DFT results

crystal; space group; system; theory; result
In2PtRh3Sb2; Pm, no. 6; -; r2SCAN+rVV10; "modulus of rigidity 41 GPa; Young modulus 111 GPa"
Ge2Sb4Se3; R-3m, no. 166; -; r2SCAN+D4; "modulus of rigidity 20 GPa; Young modulus 51 GPa"
ordered AgHg0.5Zn0.5Cl2; I-42m, no. 121; -; r2SCAN meta-GGA; "density 4.81 g cm⁻³; energy relative to the most stable decomposition products 112 meV atom⁻¹; atomization energy per atom 2.33 eV/atom"
Sc3BeC2H2F; P63mc; -; r2SCAN meta-GGA; magnetization M 0.00 μB/atom
AlBiTe3; P21/m, no. 11; -; a learned potential, on a structure that the potential relaxed and DFT didn't; "volume of the MLFF-optimized structure without DFT optimization 33.55 Å3/atom; ΔEf with both energy and relaxation from an ML potential instead of DFT -0.319 eV/atom; energy relative to competing phases from a machine-learning potential, on a geometry optimized with the potential but not with DFT 62 meV atom⁻¹"
Ru4Ca3Ge4; I-43m, no. 217; -; r2SCAN meta-GGA; average volume per atom 19.6 Å3/atom
MnMoBO4; Pnma; -; r2SCAN+U; magnetization M 0.00 μB/atom
TiSc2O5; Cm, no. 8; -; HSE06 hybrid DFT; computed energy band gap 4.85 eV
Pt2CuAl; I4/mmm; -; r2SCAN meta-GGA; magnetization M 0.00 μB/atom
Mn2ZnSiS5; Pmn21, no. 31; -; r2SCAN+rVV10; "largest atom-resolved magnetic moment 4.33 μB; saturation magnetic polarisation Js 0.00 T; FM stabilisation energy against the most favourable competing order -94 meV per magnetic atom"
Bi2Mg10Te7; Cmc21; -; r2SCAN+rVV10; magnetization M 0.00 μB/atom
sulvanite NbCu3Te4; -; reaction: uptake_O2; the RPA on a reaction (on r2SCAN's orbitals); RPA energy released on O2 uptake 5.87 eV per molecule